DFT results

At the LDA level, LaAsTe3 (#11) (uniaxial [100] strain of +3%, laterally clamped) shows a strain energy per atom of 9.124 meV per atom and a σ_uniaxial (tensile > 0) of 3.121 GPa.
According to GLLB-SC, AgGaSeTe (#9) (+2.4% biaxial strain parallel to (001)) has an orientationally averaged effective hole mass (harmonic average) of 0.164 m_e.
According to r²SCAN, ordered Sn0.125Si0.375Ge0.5 (#121) has a theoretical density of 4.468 g cm⁻³, a mean nearest-neighbour distance of 2.434 Å, a lattice parameter along the a axis of 5.685 Å and a lattice parameter c of 22.70 Å.
At the PBEsol level, the sodium copper chromium fluoride NaCuCr2F8 (#71) shows a ΔEf of -2.32 eV/atom.
At the PBEsol level, ordered Mg0.25Cd0.75S0.5Se0.5 (#38) shows an orientationally averaged effective hole mass (harmonic average) of 0.279 m_e.
According to HSE06@PBE, a sheet of MoS2 (-1.2% biaxial strain in its plane) has a conduction band minimum below the vacuum level of 3.67 eV.
According to r²SCAN, ordered Zr0.5Ti1.5NbN3 (#123) (+3% uniaxial strain parallel to [100]) has a lattice parameter c of 13.00 Å, a theoretical density of 6.610 g cm⁻³, a mean nearest-neighbour distance of 2.117 Å, a minimum first-shell coordination distance d_min of Nb of 2.126 Å, a longest Nb bond length in the first coordination shell of 2.317 Å and a mean transverse strain ε_trans of -0.800 %.
According to PBE, NbP (I41md) has a lattice parameter along the a axis of 3.344 Å, a lattice parameter c of 11.44 Å, a theoretical density of 6.434 g cm⁻³ and a mean nearest-neighbour distance of 2.541 Å. Experimentally, it has a = 3.334, c = 11.378 Å (β, NbAs type) and a density of 6.5 g/cm³ (tetragonal, 298 K).